Computed values

crystal  space group  case  theory  remark  result
amorphous GeSe  -  reaction Ge-Ge + H2 → Ge-H + H-Ge of one molecule with one Ge-Ge bond, at one 2.72 Å bond picked as typical, with the attacked Ge bonded to 2 Se and 1 Ge, and the leaving Ge to 2 Se and 2 Ge at angles of 114°, 115° and 127° to the bond  r2SCAN on r2SCAN+rVV10 geometries  the same calculation in r2SCAN+rVV10 missed its lab check on reaction energies; a learned potential made the glass  E(product) − E(empty glass) − E(free molecule) 0.61 eV
amorphous In-Zn-O with In:Zn = 1:2  -  O atom (bonded to 3 In and 1 Zn at 2.12 to 2.28 Å), defect-free, quenched sample 6  HSE06 on r2SCAN geometries  such values missed their lab check; a learned potential made the glass  electric quadrupole coupling constant C_Q of the O-17 nucleus -2.95 MHz
amorphous-phase Al3O3N  -  reaction Al-N + H2 → Al-H + H-N of one molecule with one Al-N bond, at one 2.04 Å bond picked for a low transition state, with the attacked Al bonded to 1 O and 3 N, and the leaving N to 4 Al at angles of 107°, 110° and 112° to the bond  PBE0-D3(BJ) on r2SCAN+rVV10 geometries  a learned potential made the glass  calculated E_LUMO − E_HOMO at Γ for the starting cell without the molecule 5.61 eV; calculated Γ-point band gap of the supercell in the pre-reaction complex 5.72 eV; calculated transition-state band gap at Γ 5.50 eV; calculated product-state energy gap of the cell at the Gamma point 5.86 eV
GaAlAs2 (P-4m2) with Se on 6.25% of the As sites (1.4×10²¹ cm⁻³)  -  ordered alloy, periodic array of neutral dopants, at the undoped r2SCAN lattice, no spin-orbit coupling  LAK on r2SCAN geometries  not checked against measurements  number of free electrons per dopant atom 1
O-vacancy defect with NH added, near the a-Al2O3/a-In3GaZn2O8 heterointerface  -  0.4 Å into the amorphous In3GaZn2O8 from interface 1  HSE06  one site in one model; shallow levels aren't counted; the passivant doesn't stay bonded at the defect; includes a wider rearrangement of the stack; a more oxidized form may be more stable  equilibrium trap charge state with E_F at E_v of a-In3GaZn2O8 6 e
cubic nickel disilicide (NiSi2)  No. 225  gallium diffusion via vacancies, on Si's site, paired with a vacancy of Si  r2SCAN  not checked against measurements; an upper bound; activation energies built on it missed their lab check  barrier to long-range 3D migration 1.38 eV; highest saddle-point energy for solute jumps, relative to the most stable solute–vacancy pair 0.79 eV
monoclinic ordered In0.125Al0.875N  No. 8  platinum-on-indium substitution (PtIn), an ordered alloy  DD-RSH-CAM  -  maximum stable charge state, q_max 3 e; lowest stable charge state -3 e
atomic boron incorporated interstitially just below the Al-terminated (100) facet of NiAl  -  1.5 B atoms/nm², most stable site 2.15 to 4.3 Å deep  rev-vdW-DF2  this method missed its lab check on pure metals; the clean slab may be magnetic; run without spin, though it may be magnetic  energy of absorption per B atom from BH3 gas with release of 3/2 H2 gas (negative if exothermic) 1.34 eV
rutile (titanium(IV) oxide)  -  magnesium-hydrogen pair (Mg_Ti–H_i), charge 0, spin 1/2, about C1 symmetry, nucleus: O with 1 Mg at 2.09 Å and 2 Ti at 2.09 Å, with the most spin  HSE06  this charge is never the stable one  principal component of A(¹⁷O) with the smallest absolute value 81.3 MHz; intermediate-magnitude principal value of the ¹⁷O hyperfine tensor 82.7 MHz; ¹⁷O A-tensor eigenvalue of largest magnitude -310 MHz; core-polarisation term of the isotropic ¹⁷O HFCC 112 MHz
rutile SnO2(110), initially clean, with 14.0 adsorbed H per nm²  -  removal of one surface atom as H2O(g), 1.29 nm² cell  r2SCAN+rVV10  not checked against measurements; a rebuilt layer, which a real surface needn't reach; an upper bound; electrons probably enter the slab's conduction band, so it's sensitive to the cell and method; sensitive to the slab's thickness  lowest-energy removal cost among the sites examined, any ligands taken off the surface 0.82 eV
gas-phase dissociative ionization e⁻ + BMe3(OMe2) → BMe2(OMe2) + CH3⁺ + 2 e⁻  -  -  PBE0-D3(BJ)//ωB97X-D3(BJ)  not checked against measurements  thermodynamic threshold energy at 0 K 14.04 eV
P vacancy near the Al2O3/InP(001) (In-terminated) interface  -  7.9 Å into the InP from interface 2, the lower cation-terminated (001) face of InP against Al2O3, at a site bonded to 4 In  HSE06  one site in one model  total spin magnetic moment (q = +3) 0.00 μ_B; minimum In–In distance across the vacancy (q = +3) 5.12 Å
tetragonal moly disilicide (MoSi2)  No. 139  cobalt-on-silicon substitution (CoSi)  RPBE on r2SCAN geometries  not checked against measurements; may not be converged with the cell's size  heat of solution of cobalt (references: bulk Co and bulk Si) 1.95 eV
C-doped GaAlAs2 (P-4m2, 3.12% of As sites substituted, 6.8×10²⁰ cm⁻³)  -  ordered alloy, periodic array of neutral dopants, at the undoped r2SCAN lattice, no spin-orbit coupling  TASK on r2SCAN geometries  the same calculation in HSE06 missed its lab check  calculated band-gap change ΔE_g for jellium hole doping of the pure host to the same carrier concentration 0.015 eV; optical mass of the pristine host at the same hole density with compensating jellium 0.481 m_e; unscreened Drude plasma frequency of the pure host with equivalent jellium-compensated hole doping 1.40 eV
orthorhombic ordered Mg0.5Zn0.5O  No. 26  interstitial chlorine atom (Cl_i), an ordered alloy  HSE06  the guest may have taken a host atom's site  nearest-neighbour Cl–Zn distance, charge state +1 2.36 Å; nearest-neighbour Cl–Zn distance, charge state -1 2.33 Å
α-cristobalite SiO2(101) surface with a single-silanol density of 4.9 nm⁻²  -  reaction O-GaEt2* + O3 → O-GaEt(CH2CH2-OOOH)* (oxidant's insertion; following O-H* + GaEt3 → O-GaEt2* + C2H6; the grafted Ga is bonded to one O and one OH of the surface), 1.63 nm² cell  r2SCAN+rVV10  an electron probably moves on adsorption; the surface has already gained unpaired spins  zero-point vibrational energy (ZPVE) correction to the barrier height, measured from the adsorbed state -0.09 eV; zero-point energy correction to the adsorption energy before reaction -0.02 eV